Formula, Symmetry, System, Theory, Remark, Result
Fe2Ir3Zn, P4/mmm, "(101) surface, 7.8 Å film", DFT-PBEsol, -, mean nearest-neighbour distance 2.500 Å; slab thickness d between the centres of the outermost atoms 6.584 Å; shortest interatomic distance d_min 2.406 Å
Hf2TaGe2, P4/mbm, "(101) surface, 9.8 Å film", DFT (r2SCAN), -, mean nearest-neighbour distance 2.633 Å; slab thickness d between the centres of the outermost atoms 9.166 Å; shortest interatomic distance d_min 2.521 Å
Zr3CoAl3Sn2, P-62m, "(10-10) surface, 6.0 Å film", DFT (r2SCAN), -, mean nearest-neighbour distance 2.601 Å; slab thickness d between the centres of the outermost atoms 4.346 Å; shortest interatomic distance d_min 2.465 Å
SnNiAuIn(0 1 0) slab, C2/m, 10.3 Å thick, DFT (r2SCAN), -, mean nearest-neighbour distance 2.590 Å; slab thickness d between the centres of the outermost atoms 8.410 Å; shortest interatomic distance d_min 2.536 Å
AlInSe2(1 0 0) slab, I4/mcm, 4.1 Å thick, DFT (r2SCAN), -, mean nearest-neighbour distance 2.553 Å; slab thickness d between the centres of the outermost atoms 2.529 Å; shortest interatomic distance d_min 2.397 Å
CrTi2(1 0 1) slab, I4/mmm, 14.5 Å thick, DFT (r2SCAN), -, mean nearest-neighbour distance 2.500 Å; slab thickness d between the centres of the outermost atoms 13.42 Å; shortest interatomic distance d_min 2.408 Å
Zn2Ti3O(0 0 1) slab, P4132, 6.7 Å thick, DFT (r2SCAN), -, mean nearest-neighbour distance 2.162 Å; slab thickness d between the centres of the outermost atoms 5.963 Å; shortest interatomic distance d_min 1.898 Å
ScAg2InO4, P-3m1, "(10-10) surface, 14.0 Å film", hybrid DFT (HSE06), -, mean nearest-neighbour distance 2.077 Å; slab thickness d between the centres of the outermost atoms 13.31 Å; shortest interatomic distance d_min 2.013 Å
In8Au3Pd2(1 0 0) slab, Cmmm, 9.2 Å thick, DFT (r2SCAN), -, mean nearest-neighbour distance 2.773 Å; slab thickness d between the centres of the outermost atoms 8.583 Å; shortest interatomic distance d_min 2.746 Å
V9Ir, C2/m, "(100) surface, 12.0 Å film", DFT-PBEsol, -, mean nearest-neighbour distance 2.452 Å; slab thickness d between the centres of the outermost atoms 10.57 Å; shortest interatomic distance d_min 2.353 Å
MnFeAl, I4mm, "(100) surface, 9.3 Å film", DFT-PBEsol, doubtful, mean nearest-neighbour distance 2.376 Å; slab thickness d between the centres of the outermost atoms 8.079 Å; shortest interatomic distance d_min 2.252 Å
In3Cu(1 1 0) slab, P21/m, 7.1 Å thick, DFT (r2SCAN), -, mean nearest-neighbour distance 2.719 Å; slab thickness d between the centres of the outermost atoms 5.956 Å; shortest interatomic distance d_min 2.651 Å
Sc2La2Sb2P(1 0 0) slab, I4/mmm, 12.0 Å thick, DFT (r2SCAN), -, mean nearest-neighbour distance 2.755 Å; slab thickness d between the centres of the outermost atoms 10.37 Å; shortest interatomic distance d_min 2.419 Å
Ga3Ni2RhZr3(10-10) slab, P-62m, 6.0 Å thick, DFT (r2SCAN), -, mean nearest-neighbour distance 2.529 Å; slab thickness d between the centres of the outermost atoms 4.526 Å; shortest interatomic distance d_min 2.432 Å
AlCoRu(0 0 1) slab, Cmcm, 10.6 Å thick, DFT-PBEsol, -, mean nearest-neighbour distance 2.424 Å; slab thickness d between the centres of the outermost atoms 8.963 Å; shortest interatomic distance d_min 2.325 Å
EuAu2Ge2, I4/mmm, "(100) surface, 8.8 Å film", DFT-PBEsol, -, mean nearest-neighbour distance 2.679 Å; slab thickness d between the centres of the outermost atoms 7.083 Å; shortest interatomic distance d_min 2.499 Å
RuB2, Pmmn, "(100) surface, 10.0 Å film", DFT (r2SCAN), -, mean nearest-neighbour distance 1.898 Å; slab thickness d between the centres of the outermost atoms 8.467 Å; shortest interatomic distance d_min 1.710 Å
HfP2O6F2, P-3m1, "ultrathin sheet, 1 layer thick", HSE06+D3, -, mean nearest-neighbour distance 1.558 Å; geometric thickness (center to center of the outermost atoms) 6.263 Å; lattice constant a 5.387 Å
Sn2Pd8Pt, -, "slab model of the (001) surface, ~12 Å thick, indexed on the ordered crystal's axes, outermost Pd replaced by Au", DFT-PBEsol, -, mean nearest-neighbour distance 2.699 Å; geometric thickness (center to center of the outermost atoms) 10.30 Å; nearest-neighbour distance from a substitution site to the rest of the slab 2.710 Å
La5PSe4(0 0 1) slab, I4/mmm, 15.0 Å thick, DFT (r2SCAN), -, mean nearest-neighbour distance 2.974 Å; slab thickness d between the centres of the outermost atoms 12.43 Å; shortest interatomic distance d_min 2.920 Å
PdMnYSi2, -, "slab model of the (100) surface, thickness of about 8 Å, with substitution of the outermost Mn by Re", DFT-PBEsol, -, mean nearest-neighbour distance 2.485 Å; geometric thickness (center to center of the outermost atoms) 6.377 Å; nearest-neighbour distance from a substitution site to the rest of the slab 2.375 Å
Y2Sb(1 0 0) slab, I4/mmm, 8.7 Å thick, DFT (r2SCAN), -, mean nearest-neighbour distance 3.164 Å; slab thickness d between the centres of the outermost atoms 7.413 Å; shortest interatomic distance d_min 3.118 Å
GaBa2Se(0 0 1) slab, Cmcm, 9.1 Å thick, DFT (r2SCAN), -, mean nearest-neighbour distance 3.020 Å; slab thickness d between the centres of the outermost atoms 7.439 Å; shortest interatomic distance d_min 2.412 Å
AlCoLa2O6(11-20) slab, R-3, 8.0 Å thick, hybrid DFT (HSE06), -, mean nearest-neighbour distance 1.959 Å; slab thickness d between the centres of the outermost atoms 7.366 Å; shortest interatomic distance d_min 1.801 Å
Sn2InAu4(0 1 0) slab, Pbam, 5.2 Å thick, DFT (r2SCAN), -, mean nearest-neighbour distance 2.644 Å; slab thickness d between the centres of the outermost atoms 4.125 Å; shortest interatomic distance d_min 2.629 Å
PdNa2Se2(1 0 0) slab, Cmc21, 3.7 Å thick, DFT-PBEsol, -, mean nearest-neighbour distance 2.558 Å; slab thickness d between the centres of the outermost atoms 2.089 Å; shortest interatomic distance d_min 2.342 Å
Sn2Ag2Ba3(0 0 1) slab, C2/m, 7.8 Å thick, DFT (r2SCAN), -, mean nearest-neighbour distance 3.023 Å; slab thickness d between the centres of the outermost atoms 5.908 Å; shortest interatomic distance d_min 2.684 Å
TiNb2Ga4, I4/mmm, "(101) surface, 4.2 Å film", DFT (r2SCAN), -, mean nearest-neighbour distance 2.599 Å; slab thickness d between the centres of the outermost atoms 2.372 Å; shortest interatomic distance d_min 2.521 Å
AgAuTiMg(1 1 0) slab, F-43m, 9.1 Å thick, DFT (r2SCAN), -, mean nearest-neighbour distance 2.733 Å; slab thickness d between the centres of the outermost atoms 7.090 Å; shortest interatomic distance d_min 2.677 Å
Zr3Fe2Si4, -, "slab model of the (010) surface, ~8 Å thick, indexed on the ordered crystal's axes, outermost Fe replaced by Mn", DFT-PBEsol, -, mean nearest-neighbour distance 2.426 Å; geometric thickness (center to center of the outermost atoms) 6.235 Å; nearest-neighbour distance from a substitution site to the rest of the slab 2.349 Å
silver aluminium oxide(10-10) slab, P63/mmc, 7.5 Å thick, hybrid DFT (HSE06), -, mean nearest-neighbour distance 1.928 Å; slab thickness d between the centres of the outermost atoms 7.023 Å; shortest interatomic distance d_min 1.823 Å
ramsdellite titanium(IV) oxide(1 0 0) slab, Pnma, 4.7 Å thick, DFT (r2SCAN), -, mean nearest-neighbour distance 1.822 Å; slab thickness d between the centres of the outermost atoms 4.091 Å; shortest interatomic distance d_min 1.813 Å